Simulation summary

TiB2 (P6/mmm), dissolved K, rich limits set by the pure elements or spontaneous vacancies, ignoring other compounds / r2SCAN (remark: this method missed its lab check; may not be converged with the cell's size; this route is in doubt) / equilibrium activation energy Q for diffusion via Ti vacancies in the Ti-rich limit, measured from its lowest-energy site 10.56 eV / Q (V_Ti mechanism, equilibrium, B-rich, from the most stable site) 7.19 eV
titanium disilicide (TiSi2) (#70), osmium impurity atoms dissolved, chemical potentials bounded by the elemental phases or spontaneous vacancy formation, competing compounds not considered / optB86b-vdW on r2SCAN geometries (remark: the same calculation in r2SCAN missed its lab check) / equilibrium activation energy Q for diffusion via Ti vacancies in the Ti-rich limit, measured from its lowest-energy site 7.95 eV / Q (V_Ti mechanism, equilibrium, Si-rich, from the most stable site) 6.21 eV
dititanium nitride (Ti2N) (#136), sodium impurity atoms dissolved, chemical potentials bounded by the elemental phases or spontaneous vacancy formation, competing compounds not considered / r2SCAN (remark: this method missed its lab check) / equilibrium activation energy Q for diffusion via Ti vacancies in the Ti-rich limit, measured from its lowest-energy site 5.92 eV / Q (V_Ti mechanism, equilibrium, N-rich, from the most stable site) 3.71 eV
RuTi (#221), gold impurity atoms dissolved, chemical potentials bounded by the elemental phases or spontaneous vacancy formation, competing compounds not considered / optB86b-vdW on r2SCAN geometries (remark: the same calculation in r2SCAN missed its lab check; may not be converged with the cell's size; this route is in doubt) / Q (V_Ti mechanism, equilibrium, Ru-rich, from the most stable site) 4.84 eV / equilibrium activation energy Q for diffusion via Ti vacancies in the Ti-rich limit, measured from its lowest-energy site 8.48 eV